DFT results

* NbSeBr₂ [C2]: r2SCAN+D3(BJ) (remark: doubtful) electron effective mass 1.40 m_0
* Li₂YScS₄ [P2/m]: LMBJ (remark: doubtful) electron effective mass 0.63 m_0
* Rb3TaS4 [I-43m]: rMGGAC electron effective mass 1.00 m_0
* RbBr [R3m]: r2SCAN+D3(BJ)-ATM electron effective mass 0.39 m_0
* ScHSSe [Cmc2₁]: rev-vdW-DF2 electron effective mass 0.91 m_0
* AgAlS₂ [P3m1]: PBEsol (remark: doubtful) electron effective mass 0.37 m_0
* Cs₃NbO₄ [Imm2]: PBEsol electron effective mass 0.53 m_0
* CaIrO3-type Al2O3 [Cmcm]: PBEsol electron effective mass 0.35 m_0
* Al₅As₃Se₃ [Pmm2], 0.5 GPa: HSE06 (remark: doubtful) electron effective mass 0.33 m_0
* thiourea (CH₄N₂S) phase VI, 2 GPa: HSE06+D3 electron effective mass 1.69 m_0
* C₄O₂S₄ [P2₁/c]: HSE06+D3 electron effective mass 1.78 m_0
* Cd₆HgS₇ [R3m]: r2SCAN electron effective mass 0.13 m_0
* CaB₂Se₄ [Cccm], in the unit cell of CaB₂S₄: LAK electron effective mass 0.41 m_0
* FrRb₂TaTe₄ [P4̄2c], P222 chemical order, 33% hetero-pairs: r2SCAN electron effective mass 0.83 m_0
* C8H10N2O6 [P1]: PBEsol+D3(BJ) electron effective mass 6.16 m_0
* SnGe6Se3Te4 [R3m]: r2SCAN+rVV10 (remark: doubtful: the gap is so narrow that the bands may be inverted) electron effective mass 0.21 m_0
* C₇H₈P₄Te [P2₁]: HSE06+D3(BJ) electron effective mass 4.50 m_0
* huntite-type YAl₃B₄O₁₂, 16 GPa: HSE06 electron effective mass 1.76 m_0
* MgIn₂HfO₆ [R3̄], uniaxial strain ε = -1% along [11̄00]: r2SCAN electron effective mass 0.35 m_0
* CuSnCl₃ [Pm]: WC electron effective mass 0.61 m_0
* FrAgSnCl₂F₄ [C2], biaxially strained by +1.6% in the (001) plane, cell otherwise fixed: r2SCAN+rVV10 electron effective mass 0.58 m_0
* Ga4Al3SbAs6 [R3m]: TASK electron effective mass 0.09 m_0
* TlZn₂I₅ [C2], in the unit cell of CsZn₂I₅: HSE06 electron effective mass 0.85 m_0
* ZnWO4 [I41/a]: HSE06 electron effective mass 0.85 m_0